Q: What does DFT (r2SCAN) give for Zr₂Fe₃Si (P6₃/mmc, no. 194)?
A: The permittivity at 633 nm (ε1) is -0.34 and the permittivity at 633 nm (ε2) is 28.